DFT results

| compound | symmetry | system | functional | remark | formation energy [eV] |
|---|---|---|---|---|---|
| Al₂As₃Ga | No. 44 | neutral Al vacancy (VAl), 30-site supercell, all Δμ = 0 relative to the elemental phases | PET-OMat-S (machine-learned potential) | - | 3.80 |
| C₃GeSi₃Sn | No. 156 | neutral Si vacancy (VSi) (next to 4 C), 32-site supercell, all Δμ = 0 relative to the elemental phases | LDA | doubtful: it includes the strain energy of another functional's geometry | 4.38 |
| MoNbSe₈W₂ | No. 187 | neutral Mo antisite on the W site (MoW), 36-site supercell, all Δμ = 0 relative to the elemental phases | MACE-MPA-0 (machine-learned potential) | doubtful: it includes the strain energy of another functional's geometry | -0.33 |
| ordered Ge₀.₇₅Si₀.₂₅ | No. 12 | neutral Si antisite on the Ge site (SiGe) (site 2 of 2), biaxially strained by +0.8% in the (100) plane ({111} in cubic notation), cell of 32 atoms, silicon-rich conditions | PET-OMat-S (machine-learned potential) | - | 0.04 |
| anatase iridium oxide | - | neutral Ir self-interstitial (Irᵢ), 30-site supercell, μ_O at the O-rich limit | MACE-MPA-0 (machine-learned potential) | - | 5.60 |
| AlCuIr | No. 47 | neutral Ir vacancy (VIr), 24-site supercell, all Δμ = 0 relative to the elemental phases | PET-MAD-S 1.6 (machine-learned potential) | - | 2.21 |
| zirconium nitride (ZrN) | No. 139 | neutral interstitial H atom (Hᵢ), biaxially strained by -0.75% in the (001) plane, supercell of 32 atoms, zirconium-rich | LDA | doubtful: it includes the strain energy of another functional's geometry | 1.05 |
| tin carbide (SnC) | No. 186 | neutral Sn self-interstitial (Snᵢ), 36-site supercell, μ_Sn at the Sn-rich limit | LDA | doubtful: it includes the strain energy of another functional's geometry | 6.45 |
| Mg₂S₄SeZn₃ | No. 8 | neutral Mg vacancy (VMg) (next to 3 S and 1 Se), 30-site supercell, all Δμ = 0 relative to the elemental phases | SevenNet-l3i5 (machine-learned potential) | - | 5.08 |
| InN₃Y₂ | No. 139 | neutral In self-interstitial (Inᵢ), 30-site supercell, all Δμ = 0 relative to the elemental phases | PBEsol | - | 7.17 |
| rutile-type silica | - | neutral Si vacancy (VSi), 24-site supercell, μ_O at the O-rich limit | MACE-MPA-0 (machine-learned potential) | - | 5.13 |
| zinc sulfide (ZnS) | No. 44 | neutral Zn vacancy (VZn), biaxially strained by +0.75% in the (110) plane, supercell of 32 atoms, zinc-rich | PBEsol | - | 4.13 |
| O₃ScY | No. 12 | neutral Sc vacancy (VSc), 30-site supercell, all Δμ = 0 relative to the elemental phases | PBEsol | - | 11.79 |
| Al₃As₅Ga₃Sb | No. 156 | neutral Ga vacancy (VGa) (next to 3 As and 1 Sb), 48-site supercell, all Δμ = 0 relative to the elemental phases | PW91 | doubtful: it includes the strain energy of another functional's geometry | 2.14 |
| CdZnO2 | R3m | neutral O vacancy (next to 1 Cd and 3 Zn), 28-atom cell, from the pure elements | PBE | doubtful: it includes the strain energy of another functional's geometry | 3.15 |
| ordered Zr₀.₅Ti₀.₅N | No. 123 | neutral Zr antisite on the Ti site (ZrTi), referenced to the elemental phases, 32 atoms per supercell, biaxial ε∥ = +1.5% in (001) | PBEsol | - | -0.41 |